First-principles data

Calculations on La1 Nb1 O6 Sr1 Zn1 (space group P1) with MACE-MPA-0 (machine-learned potential) (remark: without LO-TO splitting) yield a maximum zone-center phonon frequency (no LO-TO splitting) of 728 cm^-1.

Calculations on Pt1 Y2 Zn1 (space group P4/mmm) with WC (remark: without LO-TO splitting) yield a maximum zone-center phonon frequency (no LO-TO splitting) of 195 cm^-1.